DFT results

C7H4Cl2O in P21, monoclinic, +3% biaxial strain in the (001) plane, other dimensions held
functional: rVV10
calculated minimum direct band gap: 2.617 eV

Sr4CaO5 in I4/m
functional: HSE06
calculated minimum direct band gap: 4.913 eV

Al2 As2 Ga3 In1 Sb4 in P1, triclinic
functional: HSE12
calculated minimum direct band gap: 1.233 eV

Al3 As2 Ga1 P2 in Amm2, orthorhombic, -2.4% biaxial strain in the (010) plane
functional: TASK
calculated minimum direct band gap: 1.946 eV

cubic double perovskite Sr2AlNbO6, +1.5% biaxial strain in the (111) plane
functional: HISS
calculated minimum direct band gap: 5.284 eV
energy relative to the unstrained structure: 6.765 meV/atom
mean in-plane normal stress in the tension-positive convention: 6.104 GPa

C6Al2Cl10N2S4 in P-1
functional: HSE06+D3
calculated minimum direct band gap: 1.514 eV
hole effective mass mh* harmonically averaged over directions: 3.494 m0

C6F6 in P21/c
functional: r2SCAN+D4
calculated minimum direct band gap: 3.769 eV

B1 Ga3 In1 P5 in R3m, rhombohedral, -2.25% biaxial strain in the (11-20) plane, other dimensions held
functional: GW (G0W0 from r2SCAN)
calculated minimum direct band gap: 0.850 eV